First-principles data

| Compound | Space group | Theory | Absorption cross section per unit volume of a small sphere in water from 400 to 700 nm [μm²/μm³] | Absorption cross section per unit volume of a small sphere in water from 700 to 1350 nm [μm²/μm³] |
|---|---|---|---|---|
| Co3PtAl4 | P4/mmm | r2SCAN | 17 | 7.4 |
| tetragonal CaAg4 | I4/m, No. 87 | r2SCAN | 35 | 4.1 |
| orthorhombic Cu3Au4Ga | Cmmm, No. 65 | r2SCAN | 20 | 2.9 |
| tetragonal La3YCu4 | P4/mmm, No. 123 | r2SCAN | 22 | 7.5 |
| Sr2Ir3PtGa4 | P-4m2 | r2SCAN | 18 | 4.9 |
| orthorhombic BaPtSn2 | Cmcm, No. 63 | r2SCAN | 16 | 8.6 |
| orthorhombic YSc5Au6 | Immm, No. 71 | r2SCAN | 26 | 8.6 |
| rhombohedral PdAu2Sn4 | R-3m, No. 166 | r2SCAN | 12 | 3.3 |
| rhombohedral Rb2Pd2Hg | R-3m, No. 166 | r2SCAN+rVV10 | 43 | 17 |
| FeCo6Ga | P-6m2 | r2SCAN | 12 | 4.2 |
| Y3PtZn3Si2 | P-62m | r2SCAN | 12 | 5.6 |
| tetragonal Sc2Ir5AlB2 | P4/mbm, No. 127 | r2SCAN | 9.9 | 3.8 |
| tetragonal YNiGe3 | I4mm, No. 107 | r2SCAN | 11 | 3.4 |
| tetragonal Ca2Pd4ZnGe3 | P-4m2, No. 115 | r2SCAN | 34 | 4.9 |
| monoclinic TiNb3Mo | Cm, No. 8 | r2SCAN | 13 | 3.7 |
| hexagonal ScS | P6_3/mmc, No. 194 | r2SCAN | 48 | 5.9 |
| BaRh4Ge6 | I-42m | r2SCAN | 10 | 3.4 |
| hexagonal Hf3NiCu2Zn3 | P-62m, No. 189 | r2SCAN | 15 | 5.6 |
| tetragonal SrMgRhGe2 | I-4m2, No. 119 | r2SCAN | 18 | 11 |
| monoclinic Zr4Ru2In5 | P2/m, No. 10 | r2SCAN | 13 | 4.2 |
| hexagonal Sc3RhGa3Ge2 | P-62m, No. 189 | r2SCAN | 9.3 | 3.4 |
| orthorhombic Pd6Al5 | Immm, No. 71 | r2SCAN | 32 | 3.6 |
| tetragonal BaAg2Au4 | I4/mmm, No. 139 | r2SCAN | 26 | 5.5 |
| orthorhombic BiGe4Te5 | Immm, No. 71 | r2SCAN+rVV10 | 5.9 | 1.6 |